N2O on CH3-precovered Ru(0001) (5.9 CH3/nm²), slab cell with a surface area of 1.02 nm²
functional: optB88-vdW//rev-vdW-DF2
remark: the same calculation in rev-vdW-DF2 missed its lab check on clean surfaces; an adsorbed state may be short-lived
change in adsorption energy from the clean surface (positive if weaker): -0.10 eV

gaseous SeCl(OMe), name: chloro(methoxo)selenium
functional: binary-encounter-Bethe (BEB) theory on G0W0 levels//ωB97X-D3(BJ)
remark: not checked against measurements
total electron-impact ionization cross section at 70 eV: 12.2 Å²
total electron-impact ionization cross section at 100 eV: 11.8 Å²
total electron-impact ionization cross section at 200 eV: 9.26 Å²
total electron-impact ionization cross section at 500 eV: 5.38 Å²
total electron-impact ionization cross section at 1000 eV: 3.24 Å²

gallium zinc oxide (amorphous, 5 Ga per 1 Zn), O atom (bonded to 3 Ga; 3.51 Å from the defect) at interstitial H (charge -1; as H on metal; nearest metals Zn at 1.6 Å, Ga at 1.7 Å, Ga at 3.0 Å, Ga at 3.1 Å and Ga at 3.6 Å)
functional: LAK on r²SCAN geometries
remark: such values missed their lab check; a learned potential made the glass; usually not the lowest form at this charge
quadrupole coupling C_Q of ¹⁷O: 5.78 MHz

Br-substituted H/4H-SiC(000-1) (one H atop each outermost C, 9.2 H per nm² replaced), removal of one surface atom as SiBr(g), 0.98 nm² slab cell
functional: r²SCAN+rVV10
remark: not checked against measurements; a rebuilt layer, which a real surface needn't reach; an upper bound; on the hexagonally stacked one of this polytype's two terraces
removal energy (at the easiest site found, with any ligands taken from the surface): 4.88 eV

amorphous Al2O3 with 7.2 F per nm², ligand transfer F* + Ga(NMe2)3 → NMe2* + GaF(NMe2)2, which hands NMe2 to a top Al atom (originally bonded to 2 O and 2 F), 1.11 nm² cell
functional: r²SCAN+rVV10
remark: one patch of a glass that a learned potential made; the surface is metastable, as it has a lower form
N-Al distance at the transition state (a bond that the reaction forms): 1.81 Å
Ga-F distance at the transition state (a bond that the reaction forms): 2.11 Å
Ga-N distance at the transition state (a bond that the reaction breaks): 2.90 Å
lower bound on the transition state's imaginary frequency: 61 cm-1

clean platinum (111) surface, ordered monolayer of the phosphonic acid C12H27O3P (R-PO(OH)2 → RPO3* + H2, R = dodecyl), 3.75 molecules/nm², 1 per cell
functional: r²SCAN+rVV10 on rev-vdW-DF2 geometries
remark: not checked against measurements
reaction energy per molecule (from the uncoated surface and the gas, negative if favourable): -0.93 eV
work function of the uncoated surface: 5.84 eV

deposition of MoSi2(s) from Mo(CO)6(g) and 6 SiH2I2(g), releasing 4 SiHI3(g), 6 CO(g) and 4 H2(g)
functional: ωB97M-V with measured sublimation enthalpies and rev-vdW-DF2's formation energy of the solid
remark: this method missed its lab check
reaction enthalpy at 298 K: 0.49 eV

the reaction CH2C* → CHC* + H* on Al-terminated D023-ZrAl3(110)
functional: harmonic transition-state theory on r²SCAN+rVV10//rev-vdW-DF2
remark: the same calculation in rev-vdW-DF2 missed its lab check on barriers
log10 of the forward rate constant in s⁻¹ (200 °C): 1.2
log10 of the forward rate constant in s⁻¹ (300 °C): 3.3
log10 of the forward rate constant in s⁻¹ (400 °C): 4.8
log10 of the backward rate constant in s⁻¹ (300 °C, per site at unit coverages): 7.1